Simulation summary

crystal & space group & case & method & mean distance to the nearest neighbour [Å] & distance between the film's outermost nuclei [Å] & shortest distance between two atoms [Å] \\
\hline
Ta₅Fe(1 1 0) surface & P4/mmm, no. 123 & 9.0 Å thick film & r2SCAN & 2.677 & 6.787 & 2.549 \\